Simulation summary

compound  symmetry  functional  result  expt.
W  Im-3m  DFT (r2SCAN)  B0 321 GPa  bulk modulus 300 GPa (single crystal, from single-crystal elastic constants)
Mg₂RhN₂  I4/mmm  DFT (r2SCAN)  volumetric mass density 5.20 g/cm^3; energy above the convex hull of competing phases 138 meV per atom; E_coh 4.17 eV per atom; N(EF) 0.14 per eV per atom  -